rock-salt GdSb, neutral antimony vacancy, 32-atom supercell | PBEsol | mean outward displacement of first-shell atoms from the defect site: 0.076 Å | displacement d_max of the most displaced host atom: 0.076 Å
Ga2AsBi (P-4m2), neutral As-on-Bi antisite, 32-atom cell | PBE | mean outward displacement of first-shell atoms from the defect site: -0.185 Å | displacement d_max of the most displaced host atom: 0.186 Å
In3PAsSb (Cm), neutral In vacancy (next to 2 As, 1 P and 1 Sb), 36-atom cell | PBEsol | mean outward displacement of first-shell atoms from the defect site: -0.406 Å | displacement d_max of the most displaced host atom: 0.624 Å
ZrPtSe3Te (P3m1), neutral Pt vacancy, 24-atom cell | r²SCAN+D3(BJ) | mean outward displacement of first-shell atoms from the defect site: -0.120 Å | displacement d_max of the most displaced host atom: 0.819 Å
O2Si (Pna2_1), neutral oxygen vacancy (site 1 of 2), 24-atom supercell | PBE | mean outward displacement of first-shell atoms from the defect site: -0.300 Å | displacement d_max of the most displaced host atom: 0.677 Å
ordered Sn0.5Ge1.5Pb (I-4m2), neutral germanium-on-tin antisite, 30-atom supercell | PBEsol | mean outward displacement of first-shell atoms from the defect site: -0.147 Å | displacement d_max of the most displaced host atom: 0.148 Å
ordered Ge0.5Si0.5O2 (P2_1/c), neutral germanium-on-silicon antisite, 36-atom supercell | PBEsol | mean outward displacement of first-shell atoms from the defect site: 0.071 Å | displacement d_max of the most displaced host atom: 0.086 Å
NiTi2 (Fm-3m), neutral nickel-on-titanium antisite, 24-atom supercell | PBEsol | mean outward displacement of first-shell atoms from the defect site: 0.109 Å | displacement d_max of the most displaced host atom: 0.223 Å
InTe (P6_3/mmc), neutral tellurium-on-indium antisite, 32-atom supercell | PBE+D3(BJ) | mean outward displacement of first-shell atoms from the defect site: 0.323 Å | displacement d_max of the most displaced host atom: 1.742 Å
2H-Se2W (P6_3/mmc), neutral tungsten vacancy, 24-atom supercell | PBE+D3(BJ) | mean outward displacement of first-shell atoms from the defect site: -0.037 Å | displacement d_max of the most displaced host atom: 0.053 Å
Si4TaW (Cmmm), neutral silicon vacancy (next to 5 Si, 3 Ta and 2 W), 36-atom supercell | r2SCAN | mean outward displacement of first-shell atoms from the defect site: 0.006 Å | displacement d_max of the most displaced host atom: 0.088 Å
Hf2IPSi2 (P4mm), neutral hafnium vacancy (next to 4 I and 4 Si), 24-atom supercell | PBEsol | mean outward displacement of first-shell atoms from the defect site: -0.046 Å | displacement d_max of the most displaced host atom: 0.169 Å